A15 Nb3Ir, -0.5% [111] uniaxial strain by DFT-r2SCAN → density of states within about 0.2 eV of the Fermi level 0.602 states/eV per atom, energy relative to the unstrained cell 0.359 meV/atom, uniaxial stress, positive in tension -1.151 GPa
Ti2MnIr2PdAl2 (#115), +2.4% (001) biaxial strain, out-of-plane dimension fixed by TM → density of states within about 0.2 eV of the Fermi level 0.355 states/eV per atom
Mo2Ru3 (#156) by rSCAN → density of states within about 0.2 eV of the Fermi level 0.882 states/eV per atom
U3Fe2NiAl3 (P-62m) by vdW-DF-cx+SOC → density of states within about 0.2 eV of the Fermi level 1.683 states/eV per atom, largest spin moment on one atom 1.043 μB, largest orbital moment on one atom, in size 1.059 μB
α′-Ag3In (Pm-3m), +1.2% uniaxial strain along [110] by DFT-r2SCAN → density of states within about 0.2 eV of the Fermi level 0.282 states/eV per atom, mean Fermi velocity 12.87 10⁵ m/s, energy relative to the unstrained cell 0.384 meV/atom, uniaxial stress, positive in tension 0.604 GPa
SrAuPb2Ge (#107) by DFT-r2SCAN → density of states within about 0.2 eV of the Fermi level 0.363 states/eV per atom
Ti4Ni3 (#191) by BEEF-vdW → density of states within about 0.2 eV of the Fermi level 1.058 states/eV per atom
Sr2CoO2ClI (#107) by OFR2 → density of states within about 0.2 eV of the Fermi level 0.159 states/eV per atom, spin polarisation near the Fermi level -53.10 %, largest spin moment on one atom 2.257 μB
HgSnS (#63), at a pressure of 1.5 GPa by rev-vdW-DF2 → density of states within about 0.2 eV of the Fermi level 0.119 states/eV per atom
ordered CaIn0.8Al0.2 (#123), in the unit cell of Ca5Mg4Al by DFT-HSE06 → density of states within about 0.2 eV of the Fermi level 0.390 states/eV per atom
AgCuAl4 (#12) by HISS → density of states within about 0.2 eV of the Fermi level 0.292 states/eV per atom
CrPd2PtNi4 (#123) by DFT-PBEsol (remark: not the ground state) → density of states within about 0.2 eV of the Fermi level 1.492 states/eV per atom, spin polarisation near the Fermi level 40.15 %, largest spin moment on one atom 2.027 μB, orbital moment of the most magnetic element 0.002 μB, shear modulus (Hill average) 94.27 GPa, Young's modulus (Hill average) 246.9 GPa